Computed values

formula	symmetry	functional	result
Sc8GaS4	I4/m	r²SCAN	average Sc Bader charge 1.17 e; average Ga Bader charge -2.17 e; average S Bader charge -1.79 e
LaPdGa2Ge	Imm2	r²SCAN	worst-axis ρ0λ 32.6 ×10⁻¹⁶ Ω m²
Nb2SiTe4	P2/m	r2SCAN+rVV10	elastic constant C11 162 GPa; elastic constant C12 28.4 GPa; elastic constant C13 14.6 GPa; elastic constant C22 152 GPa; elastic constant C23 10.4 GPa; elastic constant C33 35.0 GPa
Nb2MoSn	P42/mmc	r²SCAN	ΔEf -0.2 eV per atom
Ni5Si3	Cmmm	r²SCAN	absorption cross section per unit volume of a small sphere in water from 400 to 700 nm 18 μm²/μm³; absorption cross section per unit volume of a small sphere in water from 700 to 1350 nm 7.8 μm²/μm³
IrAuB	Fddd	r²SCAN	Ir 5d electron count per atom (filled states) 7.9; centre of gravity of the occupied Ir 5d states with respect to the Fermi energy -3.90 eV; Au 5d electron count per atom (filled states) 9.6; centre of gravity of the occupied Au 5d states with respect to the Fermi energy -4.78 eV; B 2p electron count per atom (filled states) 2.6; centre of gravity of the occupied B 2p states with respect to the Fermi energy -5.34 eV
tripotassium phosphide	P63/mmc	r2SCAN+rVV10	splitting of the top two valence bands 0.00 eV
SrMg2Pt2	I4/mmm	r²SCAN	absorption cross section per unit volume of a small sphere in water from 400 to 700 nm 20 μm²/μm³; absorption cross section per unit volume of a small sphere in water from 700 to 1350 nm 8.0 μm²/μm³
Zr2TiRh3	Immm	r²SCAN	ΔEf -0.9 eV per atom
Cs5Rb3Br8	R-3m	r2SCAN+rVV10 shifted to the HSE06 gap	long-wavelength refractive index 1.61; high-frequency dielectric constant 2.61; refractive index at 589 nm 1.64; optical anisotropy Δn in the long-wavelength limit 0.001; Δn(589 nm) 0.001; V-number 38
Hf2AsTe2	R-3m	r2SCAN+rVV10	N_5d(EF) of Hf in states/(eV·Hf atom) 0.49; N_4s(EF) of As in states/(eV·As atom) 0.007; N_4p(EF) of As in states/(eV·As atom) 0.073; N_5s(EF) of Te in states/(eV·Te atom) 0.005; N_5p(EF) of Te in states/(eV·Te atom) 0.15
TaOI2Cl	C2/m	HSE06	theoretical E_gap 1.9 eV
TiV(PO4)3	R3c	r2SCAN shifted to the HSE06 gap	long-wavelength refractive index 2.06; high-frequency dielectric constant 4.23; refractive index at 589 nm 2.27; optical anisotropy Δn in the long-wavelength limit 0.068; Δn(589 nm) 0.108; absorption threshold for vertical transitions at α = 1 μm⁻¹ 2.68 eV
FeRh4Ir	Pmmm	r²SCAN	modulus of rigidity (G) 125 GPa; Young modulus 323 GPa; Poisson's ratio σ 0.30; calculated density 13.4 g cm⁻³; bulk modulus (K) 266 GPa; universal anisotropy index (5G_V/GR + KV/KR − 6) 0.74
Sc6MnRu5	Immm	r²SCAN	volume per atom 17 Å3/atom
Mg2CoNiGe2	Ibam	r²SCAN	dNN(Co–Ge) 2.38 Å; dNN(Ni–Ge) 2.41 Å; dNN(Mg–Ni) 2.74 Å
Hf3GeO8	I-42m	GW (G0W0@r2SCAN)	theoretical E_gap 6.9 eV
Sc5MgIn6	Immm	r²SCAN	average QTAIM atomic volume of Sc 13.8 Å³; average QTAIM atomic volume of Mg 7.6 Å³; average QTAIM atomic volume of In 31.7 Å³
V6AlSb	Pm-3	r²SCAN	density of states at the Fermi level with spin-orbit coupling 1.05 per eV per atom
CsGeVF6	P1	r2SCAN+U	average Cs Bader charge 0.95 e; average Ge Bader charge 1.52 e; average V Bader charge 2.08 e; average F Bader charge -0.76 e
CrTa2O5N	Cmmm	r2SCAN+U shifted to the HSE06 gap	refractive index na at 589 nm 2.58; refractive index nb at 589 nm 2.26; refractive index n in the crystallographic c direction at λ = 589 nm 2.63
Ti4V(PO4)6	R-3	r2SCAN+U	elastic constant C11 243 GPa; elastic constant C12 104 GPa; elastic constant C13 70.0 GPa; elastic constant C33 141 GPa; elastic constant C44 58.5 GPa; elastic constant C14 -4.5 GPa
RbCaAlTe3	Cmcm	r2SCAN+rVV10	splitting of the top two valence bands 0.00 eV
Y3Pd4In2	C2/m	r²SCAN	elastic constant C46 7.4 GPa